DFT results

Within HSE06 ΔSCF on r²SCAN+rVV10 geometries, an Al atom (in C2H6Al; bonded to 2 C, and to 2 O of the surface) of the adsorbed product of the step O-SiMe3* + Al2Me6 → O-Al2Me5* + SiMe4 (earlier: SiMe3(NMe2) binds at O-H and loses NMe2 as HNMe2) on hydroxylated alpha-phase Al2O3 (0001) with 15.3 × 10¹⁴ bridging OH groups per cm² (coverage 0.73 × 10¹⁴ cm⁻²) (remark: its lab check passed, but had no case like this; its calibration, in a metal, may not carry over; the product may have lower forms) is found to have an EB(Al 2p3/2) (adsorbate-free surface E_vac = 0, calibrated to one experimental line) of 77.31 eV.